First-principles data

Within PW91, TaWGe (tantalum tungsten germanide) in P3m1, no. 156 is found to have a calculated bandgap of 0.00 eV.